Formula  Symmetry  System  Method  Volume [Å3/atom]
CsRbNbCl4Br2  I-4m2  +3% uniaxial strain along [001]  r2SCAN  31.7
rhombohedral Cl6 Mo1 Ni1  R-3, rhombohedral  -  vdW-DF2  23.0